DFT results

r²SCAN+U gives BaCe2O4 (Pnma) an electron effective mass m* of 0.81 mₑ.

r2SCAN meta-GGA predicts that HfTiMnCo (F-43m) has a first-neighbor distance r(Hf–Co) of 2.65 Å, a first-neighbor distance r(Hf–Mn) of 2.65 Å and a first-neighbor distance r(Ti–Mn) of 2.65 Å.

r2SCAN meta-GGA predicts that ZrTiCuIn (P4mm) has a zirconium 4d density of states at the Fermi energy per eV per zirconium atom of 0.82, a titanium 3d density of states at the Fermi energy per eV per titanium atom of 0.69, a copper 3d density of states at the Fermi energy per eV per copper atom of 0.099, an indium 5s density of states at the Fermi energy per eV per indium atom of 0.010 and an indium 5p density of states at the Fermi energy per eV per indium atom of 0.081.

r²SCAN shifted to the HSE06 gap predicts that Ag2Zn2F7 (P-1) has a real part of the refractive index at 589 nm with the electric field 26° off the b axis of 1.10, a principal refractive index at 589 nm (20° from a) of 1.55 and a refractive index n for 589 nm light polarised almost normal to the a–b plane of 1.71.

HSE06 hybrid DFT predicts that Na2Cu2TiTe4 (C2/m) has a maximum absolute site-projected moment within Ti spheres of 0.28 Bohr magnetons.

r2SCAN meta-GGA gives Na2TiSi4O11 (I4/m) an electron effective mass m* of 2.60 mₑ.

r2SCAN meta-GGA predicts that AgB2S4O16 (P-1) has an effective mass of holes in a direction inclined at 12° to [01−1] of 5.0 mₑ, a mh at 17° to [100] of 18 mₑ and an effective mass of holes in a direction inclined at 10° to [1−1−1] of 35 mₑ.

r2SCAN meta-GGA predicts that Sr2Au4InGa3 (P-4m2) has a stiffness matrix element C11 of 110 GPa, a stiffness matrix element C12 of 41.2 GPa, a stiffness matrix element C13 of 66.6 GPa, a stiffness matrix element C33 of 111 GPa, a stiffness matrix element C44 of 27.2 GPa and a stiffness matrix element C66 of 19.7 GPa.